Calculated properties

We ran DFT-r2SCAN on Al1 O8 Ta1 W2 in P2/c, monoclinic and found that its avg. spin mag. moment per W (own + induced) is 1.38 μB.
We ran DFT-r2SCAN on Ga4 Ni1 Rh1 Sr2 in Amm2, orthorhombic and found that its average Bader volume of Sr is 19.8 Å3, its average Bader volume of Ni is 17.3 Å3, its average Bader volume of Rh is 23.0 Å3 and its average Bader volume of Ga is 21.4 Å3.
We ran DFT-r2SCAN on GdNiZn in P-62m and found that its logarithmic derivative of the magnetic moment with respect to volume is 0.06 and its bulk modulus of elasticity is 90.5 GPa.
We ran DFT-r2SCAN on As7 Ca2 Pd12 in P3̄, trigonal and found that its mean Bader charge on calcium atoms is 1.44 e, its mean Bader charge on palladium atoms is -0.16 e and its mean Bader charge on arsenic atoms is -0.14 e.
We ran DFT-r2SCAN on La2 P1 Pt6 in C2/m, monoclinic and found that its ε2^inter(3 eV) is 13 and its ε2^inter(5 eV) is 9.9.
We ran r2SCAN+U shifted to the HSE06 gap on Ba1 Cr3 La3 O12 Ti1 in P2/c, monoclinic and found that its long-wavelength limit of the optical refractive index n∞ is 2.23, its high-frequency dielectric constant is 4.98, its refractive index n (λ = 589 nm) is 2.30, its static electronic birefringence is 0.022, its optical birefringence at 589 nm is 0.027 and its Abbe no. is 24.
When Mn1 Nb3 in Immm, orthorhombic is calculated with DFT-r2SCAN, the unscreened intraband plasma energy is 4.57 eV, the minimum Drude plasma frequency over polarization directions is 3.76 eV, the lowest plasmon excitation energy is 13.64 eV, the −ε1/ε2 at 633 nm is 0.37, the αs (opaque sample) is 32 % and the visible transmittance T_vis at a film thickness of 10 nm is 17 %.
When Co1 Cu1 Ni1 O4 in C2/m, monoclinic is calculated with r2SCAN+U, the mean Bader charge on copper atoms is 1.17 e, the mean Bader charge on nickel atoms is 1.44 e, the mean Bader charge on cobalt atoms is 1.52 e and the mean Bader charge on oxygen atoms is -1.03 e.
When Ge1 P2 Sr1 in I4̄2d, tetragonal is calculated with r2SCAN+SOC, the SOC-corrected r2SCAN band gap is 0.96 eV.
When Hf2GaAl in Amm2 is calculated with DFT-r2SCAN, the Hf 5d electron count per atom (filled states) is 3.1, the band center ε_5d − EF of occupied Hf states is -1.79 eV, the Ga 4s electron count per atom (filled states) is 1.0, the band center ε_4s − EF of occupied Ga states is -7.10 eV, the Ga 4p electron count per atom (filled states) is 2.4 and the band center ε_4p − EF of occupied Ga states is -3.01 eV.
When Ag4Au3Sn in Immm is calculated with DFT-r2SCAN, the distance between the nearest silver and gold atoms is 2.84 Å, the nearest-neighbour Ag–Ag distance is 2.85 Å and the distance between the nearest silver and tin atoms is 2.90 Å.
When Mn2 N1 Rh1 in R3m, rhombohedral is calculated with DFT-r2SCAN, the average Bader volume of Mn is 9.5 Å3, the average Bader volume of Rh is 17.3 Å3 and the average Bader volume of N is 9.8 Å3.
We ran r2SCAN+rVV10 shifted to the HSE06 gap on As1 Au1 Br6 Tl2 in P1, triclinic and found that its refractive index at 589 nm in a direction 33° from the b axis is 2.47, its refractive index at 589 nm in a direction 59° from the b axis is 2.54 and its 589 nm refractive index along an indicatrix axis inclined at 25° to a is 2.64.
We ran DFT-r2SCAN on Ga2 Si5 Y4 in P2/m, monoclinic and found that its ε2^inter(0.5 eV) is 34, its ε2^inter(0.75 eV) is 26, its ε2^inter(1 eV) is 23, its ε2^inter(1.25 eV) is 25, its ε2^inter(1.5 eV) is 25 and its ε2^inter(2 eV) is 26.
When Ce2 N2 Np1 Se2 in C2/m, monoclinic is calculated with DFT-r2SCAN, the ρλ along the worst axis is 752 ×10⁻¹⁶ Ω m² and the transport spin polarization Pt is 100 %.
We ran r2SCAN+rVV10 on C₃₀H₂₄Cl₆N₄O₈Zn₂ in P1̄, triclinic and found that its splitting of the top two valence bands is 0.00 eV.
We ran DFT-r2SCAN on Cu1 N1 Ti2 V1 in P4/mmm, tetragonal and found that its ρλ along the worst axis is 18.4 ×10⁻¹⁶ Ω m².
When Al2 Cr1 S4 in I4̄, tetragonal is calculated with r2SCAN shifted to the HSE06 gap, the theoretical energy difference ΔE (absorption onset minus band gap) is 0.03 eV, the photon energy at which the direct absorption coefficient reaches 10 μm⁻¹ is 2.97 eV, the direct absorption coefficient at 589 nm is 0.00 per μm and the theoretical maximum power conversion efficiency of a 0.5 μm thick solar cell from direct absorption is 10.4 %.
When Cu1 Li2 O4 Pd1 in P2/m, monoclinic is calculated with DFT-r2SCAN, the ΔEf is -1.23 eV atom⁻¹.
When Al9 La1 Ni2 in I4₁/amd, tetragonal is calculated with DFT-r2SCAN, the Drude plasma frequency is 3.62 eV, the rms electron group velocity at EF is 4.57 ×10⁵ m/s, the ρ0 × λ is 18.6 ×10⁻¹⁶ Ω m², the lowest plasma frequency ωp is 3.17 eV, the Drude plasma energy (maximum over directions) is 4.37 eV and the product of resistivity and electron mean free path along the most favourable axis is 14.1 ×10⁻¹⁶ Ω m².
When Sn₂O(C₄O₄)·H₂O in C2/m, monoclinic is calculated with r2SCAN+rVV10, the ΔEf is -0.89 eV atom⁻¹.
We ran DFT-r2SCAN on perovskite-type EuRh₃B and found that its mean Bader charge on europium atoms is 1.40 e, its mean Bader charge on rhodium atoms is -0.43 e and its mean Bader charge on boron atoms is -0.10 e.
When Ga1 Ni1 Ti1 in P6̄m2, hexagonal is calculated with DFT-r2SCAN, the ρλ along the worst axis is 17.1 ×10⁻¹⁶ Ω m² and the transport spin polarization Pt is 4 %.
When gallogermanate bromide sodalite (Na₄Ga₃Ge₃O₁₂Br) is calculated with DFT-r2SCAN, the bulk modulus K is 57 GPa.